Computed values

Task: estimate the r2SCAN+U result for Ti2O3 (C2).
Answer: largest atomic moment 0.65 μB, magnetisation 0.00 T and lead of parallel spins over the best other order -10.7 meV per magnetic atom

Task: estimate the HSE06 result for Mn3SiO8 (C2/m, #12).
Answer: largest atomic moment 2.55 μB, magnetisation 0.00 T and lead of parallel spins over the best other order -22 meV per magnetic atom

Task: estimate the r²SCAN result for Ti4Mn4Al (I4mm, #107).
Answer: largest atomic moment 3.11 μB, magnetisation 0.00 T, size of the spin polarisation at Fermi level 0.00 % and lead of parallel spins over the best other order -8 meV per magnetic atom

Q: What does r²SCAN give for IrSiO4 (Cmmm, #65)?
A: The largest atomic moment is 0.30 μB, the magnetisation is 0.00 T, the size of the spin polarisation at Fermi level is 0.00 % and the lead of parallel spins over the best other order is -13 meV per magnetic atom.

Task: estimate the r²SCAN result for Cu2ZnCr8TiS16 (P-4m2, #115).
Answer: largest atomic moment 2.77 μB, magnetisation 0.56 T and lead of parallel spins over the best other order 2 meV per magnetic atom

Q: What does r²SCAN give for CrHf31N16 (Pm, #6)?
A: The largest atomic moment is 2.42 μB, the magnetisation is 0.00 T, the size of the spin polarisation at Fermi level is 0.00 % and the lead of parallel spins over the best other order is -47 meV per magnetic atom.

Q: What does r2SCAN+U give for VAs2O6 (P1, #1)?
A: The largest atomic moment is 1.48 μB and the magnetisation is 0.21 T.

Q: What does r²SCAN give for MoFeGe (Pnma, #62)?
A: The largest atomic moment is 2.69 μB, the magnetisation is 0.00 T, the size of the spin polarisation at Fermi level is 0.00 % and the lead of parallel spins over the best other order is -27 meV per magnetic atom.